First-principles data

Calculations on Al8P7As (Fmm2) with r2SCAN meta-GGA yield a formation energy per atom of -0.73 eV atom⁻¹.
With r2SCAN meta-GGA, we obtain for Ag2Mn2NiO6 (R3) a calculated bandgap of 1.48 eV.
With HSE06 hybrid DFT, we obtain for S3Se3SnTi2 (P3m1) (remark: doubtful: it includes the strain energy of another functional's geometry) a formation energy per atom of -1.01 eV atom⁻¹.
Calculations on In4AlP3Sb2 (Imm2) with r2SCAN meta-GGA yield a formation energy per atom of -0.31 eV atom⁻¹.
Calculations on NbGaF3 (Pm-3m) with HSE06 hybrid DFT (remark: doubtful: a missing or small moment may come from starting with too little spin, or none) yield a calculated bandgap of 0.00 eV.
With r2SCAN meta-GGA, we obtain for Se8Sn2TiW (C2/m) (biaxially strained by -1% in the (001) plane) an energy relative to the unstrained structure of 1.198 meV per atom and a mean in-plane stress (negative in compression) of -0.730 GPa.
Calculations on Rb2MnFeC6N6 (Fm-3m) (+1% uniaxial strain along [111]) with r2SCAN meta-GGA yield a calculated bandgap of 0.00 eV.
Calculations on CdGaSbS (R3m) (-1.5% biaxial strain in the (11-20) plane) with SevenNet-l3i5+D3(BJ) (machine-learned potential) yield a cell volume per atom of 26.4 Å³/atom.